r2SCAN predicts that the O interstitial at the a-SiO2/a-InGaZnO4 interface, structural model 2 (amorphous InGaZnO4 side of interface 2, depth 4.0 Å, bound to 2 In and 1 Zn in the +1 charge state, 2 In and 1 Zn in the -2 state) (remark: one site in one model; the glass itself may hold the carrier; the defect moves or rebonds away from this site; not converged with the cell's size; the same calculation in HSE06 missed its lab check) has a (0/-2) charge transition level above the VBM of amorphous InGaZnO4 of 0.96 eV.